Q: What does r2SCAN give for GaMgSc₂C (space group P4/mmm, no. 123)?
A: The D_calc is 3.75 g/cm³, the signed distance to the hull of all other phases (positive above) is 68 meV atom⁻¹, the E_coh is 4.54 eV atom⁻¹ and the DOS at the Fermi level is 0.53 per eV per atom.

Experiment gives Ta3B2 (P4/mbm) a density of 15 g/cm³ (X-ray).
Q: What does r2SCAN give for Ta₃B₂ (space group P4/mbm, no. 127)?
A: The D_calc is 14.91 g/cm³, the E_coh is 7.99 eV atom⁻¹ and the DOS at the Fermi level is 0.242 per eV per atom.

Q: What does r2SCAN+rVV10 give for SnSrP (space group P4/nmm, no. 129)?
A: The D_calc is 4.65 g/cm³, the signed distance to the hull of all other phases (positive above) is -22 meV atom⁻¹, the E_coh is 3.88 eV atom⁻¹ and the DOS at the Fermi level is 0.27 per eV per atom.

Q: What does r2SCAN give for NbSb (space group P63/mmc)?
A: The D_calc is 8.42 g/cm³, the signed distance to the hull of all other phases (positive above) is 157 meV atom⁻¹, the E_coh is 4.69 eV atom⁻¹ and the DOS at the Fermi level is 0.42 per eV per atom.

Experiment gives GeP (tetragonal high-pressure phase (distorted NaCl), quenched, I4mm) a density of 4.9 g/cm³ (X-ray density).
Q: What does r2SCAN give for germanium phosphide (GeP) (space group P4/mmm, no. 123)?
A: The D_calc is 4.80 g/cm³, the E_coh is 3.50 eV atom⁻¹ and the DOS at the Fermi level is 0.366 per eV per atom.

Task: estimate the r2SCAN+rVV10 result for layered cesium antimony iodide.
Answer: D_calc 4.70 g/cm³, signed distance to the hull of all other phases (positive above) -46 meV atom⁻¹ and E_coh 2.53 eV atom⁻¹

Task: estimate the r2SCAN+rVV10 result for potassium germanium iodide (KGeI₃) (space group Pna2₁, no. 33).
Answer: D_calc 4.22 g/cm³, signed distance to the hull of all other phases (positive above) 9 meV atom⁻¹ and E_coh 2.73 eV atom⁻¹

Q: What does r2SCAN give for MoSb₂O₆ (space group Fmm2, no. 42)?
A: The D_calc is 5.54 g/cm³, the signed distance to the hull of all other phases (positive above) is 9 meV atom⁻¹ and the E_coh is 4.80 eV atom⁻¹.

When K3BP2 (monoclinic) is measured, the density is 1.802 g/cm³ (single crystal, X-ray density).
Q: What does r2SCAN+rVV10 give for K₃BP₂ (space group Immm, no. 71)?
A: The D_calc is 1.82 g/cm³, the signed distance to the hull of all other phases (positive above) is 17 meV atom⁻¹ and the E_coh is 3.22 eV atom⁻¹.

Task: estimate the r2SCAN result for Cs3GaTe3 (space group P63/m).
Answer: D_calc 3.59 g/cm³ and E_coh 2.73 eV atom⁻¹

As measured, SbCl3 (Pnma) has a density of 3.14 g/cm³ (288 to 298 K).
Q: What does PBE+D3 give for antimony trichloride (SbCl₃) (space group R3c, no. 161)?
A: The D_calc is 3.12 g/cm³.

Q: What does r2SCAN+rVV10 give for Cs2Se3 (space group Imm2)?
A: The D_calc is 4.53 g/cm³, the signed distance to the hull of all other phases (positive above) is 28 meV atom⁻¹ and the E_coh is 2.92 eV atom⁻¹.

Task: estimate the r2SCAN result for Rh₅RuSr₃P₆ (space group C2, no. 5).
Answer: D_calc 6.39 g/cm³, signed distance to the hull of all other phases (positive above) 22 meV atom⁻¹, E_coh 5.02 eV atom⁻¹ and DOS at the Fermi level 0.47 per eV per atom

Task: estimate the r2SCAN result for anti-Ruddlesden–Popper Ba₄As₂O (space group I4/mmm, no. 139).
Answer: D_calc 5.14 g/cm³, signed distance to the hull of all other phases (positive above) -18 meV atom⁻¹ and E_coh 4.16 eV atom⁻¹

Task: estimate the r2SCAN result for Sn₄Sr (space group Cmcm, no. 63).
Answer: D_calc 6.44 g/cm³, signed distance to the hull of all other phases (positive above) 69 meV atom⁻¹, E_coh 3.26 eV atom⁻¹ and DOS at the Fermi level 0.47 per eV per atom

Task: estimate the r2SCAN result for AcPd3 (space group P63/mmc).
Answer: D_calc 11.29 g/cm³, signed distance to the hull of all other phases (positive above) 4 meV atom⁻¹, E_coh 4.70 eV atom⁻¹ and DOS at the Fermi level 0.36 per eV per atom